Calculated properties

[LAK ΔSCF on r²SCAN geometries] InGaZnO4 (amorphous, quench rate = 270 K/ps), nearest metal to an H on metal at interstitial H (charge -1) (remark: not checked against measurements; a learned potential made the glass; some sites aren't minima in HSE06; some sites include a lasting rearrangement of the glass; most sites probably have a lower form): 1σ of the Zn 2p CLS (N = 14 sites with Zn as that atom) = 0.35 eV